Computed values

Calculations on tetragonal Ag₄Sc (space group I4/m) with HSE03 yield a density of electronic states g(E) within roughly 0.2 eV on either side of the Fermi level of 0.315 states/eV per atom.
Calculations on a (110)-oriented surface of tetragonal Al₃AgCo₂ (space group P4/mmm) (10.0 Å thick) with r2SCAN yield a density of electronic states g(E) within roughly 0.2 eV on either side of the Fermi level of 0.497 states/eV per atom.
With rev-vdW-DF2, we obtain for a (110)-oriented surface of tetragonal ZnCu₂La₃ (space group P4/mmm) (5.1 Å thick) (remark: doubtful) a density of electronic states g(E) within roughly 0.2 eV on either side of the Fermi level of 1.409 states/eV per atom.
With r2SCAN, we obtain for a (0001) film of Pt2Cu (about 13 Å thick, with Pd for the outermost Pt) a density of electronic states g(E) within roughly 0.2 eV on either side of the Fermi level of 0.870 states/eV per atom.
Calculations on a thin film exposing the (112̄0) face of BiZrHfSb (approximately 10 Å thick) with PBEsol yield a density of electronic states g(E) within roughly 0.2 eV on either side of the Fermi level of 0.679 states/eV per atom.
Calculations on the (001) surface of BaPd4B (space group Pnma) (11.9 Å film) with r2SCAN+SOC yield a density of electronic states g(E) within roughly 0.2 eV on either side of the Fermi level of 0.249 states/eV per atom.
With HISS, we obtain for a thin film exposing the (100) face of Al₃ZnBa (≈13 Å thick, Zn → Cd substitution at the outermost Zn sites) (remark: doubtful) a density of electronic states g(E) within roughly 0.2 eV on either side of the Fermi level of 0.357 states/eV per atom.
Calculations on the (10-10) surface of Ti2Co3Si (space group P63/mmc) (12.4 Å film) with HISS yield a density of electronic states g(E) within roughly 0.2 eV on either side of the Fermi level of 0.459 states/eV per atom.
With optB88-vdW, we obtain for monoclinic NbTaTi₃ (space group C2/m) a density of electronic states g(E) within roughly 0.2 eV on either side of the Fermi level of 1.421 states/eV per atom.
Calculations on a (010)-oriented surface of monoclinic TiZrN (space group C2/m) (7.9 Å thick) with HSEsol yield a density of electronic states g(E) within roughly 0.2 eV on either side of the Fermi level of 0.491 states/eV per atom.
Calculations on a (112̄0)-oriented surface of rhombohedral ZnCuNiY (space group R3m) (4.1 Å thick) with HSE06 yield a density of electronic states g(E) within roughly 0.2 eV on either side of the Fermi level of 0.404 states/eV per atom.
With r2SCAN, we obtain for the (001) surface of MgIn4Ga4 (space group I4/mmm) (4.7 Å film) (remark: doubtful) a density of electronic states g(E) within roughly 0.2 eV on either side of the Fermi level of 0.312 states/eV per atom.
With HSE06, we obtain for a (001)-oriented surface of orthorhombic Al₈RhIr₂ (space group Immm) (17.1 Å thick) a density of electronic states g(E) within roughly 0.2 eV on either side of the Fermi level of 0.240 states/eV per atom.
Calculations on a (100)-oriented surface of tetragonal ZnLaCa (space group I4mm) (3.6 Å thick) with PBEsol (remark: doubtful) yield a density of electronic states g(E) within roughly 0.2 eV on either side of the Fermi level of 1.367 states/eV per atom.
Calculations on the (010) surface of TiMo3 (space group Cmmm) (11.2 Å film) with HSE06 yield a density of electronic states g(E) within roughly 0.2 eV on either side of the Fermi level of 0.752 states/eV per atom.
With HSE06, we obtain for a (110)-oriented surface of orthorhombic Pt₄CoFe₅ (space group Pmmm) (6.5 Å thick) (remark: doubtful: the run may have ended in a false, metastable or unconverged electronic or spin state) a density of electronic states g(E) within roughly 0.2 eV on either side of the Fermi level of 0.276 states/eV per atom, a spin polarization near the Fermi level of -11.79 % and a maximum site-projected spin moment of 3.630 μ_B.
Calculations on a (001)-oriented surface of monoclinic ZrTe₂ (space group C2/m) (14.5 Å thick) with r2SCAN yield a density of electronic states g(E) within roughly 0.2 eV on either side of the Fermi level of 0.267 states/eV per atom.
Calculations on a (100)-oriented surface of tetragonal RuHf₂Si₂ (space group P4/mbm) (12.5 Å thick) with HSE12s yield a density of electronic states g(E) within roughly 0.2 eV on either side of the Fermi level of 0.432 states/eV per atom.
With HSE06, we obtain for tetragonal Al₂Cu₄Ag (space group I4/mmm) a density of electronic states g(E) within roughly 0.2 eV on either side of the Fermi level of 0.200 states/eV per atom.
Calculations on a (101̄0)-oriented surface of hexagonal PdCo₂ (space group P6̄2m) (3.9 Å thick) with HSEsol (remark: doubtful: the cells may be in different spin or electronic states, so their differences needn't come from the stated change) yield a density of electronic states g(E) within roughly 0.2 eV on either side of the Fermi level of 0.298 states/eV per atom, a spin polarization near the Fermi level of -23.95 % and a maximum site-projected spin moment of 2.245 μ_B.
With r2SCAN+D3(BJ)-ATM, we obtain for a (100)-oriented surface of tetragonal InCu₂Lu₂ (space group P4/mbm) (7.2 Å thick) (remark: doubtful) a density of electronic states g(E) within roughly 0.2 eV on either side of the Fermi level of 0.769 states/eV per atom.
Calculations on a (110)-oriented surface of cubic WTa (space group Fd3̄m) (9.1 Å thick) with r2SCAN+SOC yield a density of electronic states g(E) within roughly 0.2 eV on either side of the Fermi level of 0.807 states/eV per atom.
With r2SCAN, we obtain for orthorhombic SnAg₂Se₃ (space group Imm2) a density of electronic states g(E) within roughly 0.2 eV on either side of the Fermi level of 0.064 states/eV per atom.
Calculations on a (100)-oriented surface of tetragonal InAg₃Ca (space group I4mm) (8.2 Å thick) with PBEsol (remark: doubtful) yield a density of electronic states g(E) within roughly 0.2 eV on either side of the Fermi level of 0.521 states/eV per atom.
With PBEsol, we obtain for tetragonal HfSc₄Mg₃ (space group P4/mmm) a density of electronic states g(E) within roughly 0.2 eV on either side of the Fermi level of 1.168 states/eV per atom, a modulus of rigidity (Hill average) of 32.20 GPa, a VRH-averaged elastic modulus E of 81.07 GPa, a c11 of 106.0 GPa, a c12 of 16.81 GPa and a c13 of 47.03 GPa.
Calculations on a (112̄0)-oriented surface of rhombohedral AgPt₂B (space group R3m) (9.1 Å thick) with HISS yield a density of electronic states g(E) within roughly 0.2 eV on either side of the Fermi level of 0.225 states/eV per atom.
Calculations on tetragonal NiZrSi (space group P4/nmm) with WC yield a density of electronic states g(E) within roughly 0.2 eV on either side of the Fermi level of 0.604 states/eV per atom.
Calculations on tetragonal Zn₂AgY₃ (space group P4/mmm) with PBEsol yield a density of electronic states g(E) within roughly 0.2 eV on either side of the Fermi level of 0.948 states/eV per atom, a modulus of rigidity (Hill average) of 33.66 GPa, a VRH-averaged elastic modulus E of 86.88 GPa, a c11 of 99.50 GPa, a c12 of 56.51 GPa and a c13 of 52.51 GPa.
Calculations on the (100) surface of Ir2Pt (space group I4/mmm) (5.5 Å film) with MS-B86bl yield a density of electronic states g(E) within roughly 0.2 eV on either side of the Fermi level of 1.626 states/eV per atom.
With HSE06, we obtain for tetragonal Cr₂V (space group I4/mmm) a density of electronic states g(E) within roughly 0.2 eV on either side of the Fermi level of 0.379 states/eV per atom and a mean Fermi velocity ⟨vF⟩ of 6.743 10⁵ m/s.
Calculations on a (001)-oriented surface of orthorhombic Sc₃SiSe₂ (space group Immm) (11.5 Å thick) with MS-PBEl yield a density of electronic states g(E) within roughly 0.2 eV on either side of the Fermi level of 0.401 states/eV per atom.
Calculations on a (110)-oriented surface of orthorhombic CoZr₂Sc (space group Pnma) (7.6 Å thick) with PBEsol yield a density of electronic states g(E) within roughly 0.2 eV on either side of the Fermi level of 1.300 states/eV per atom.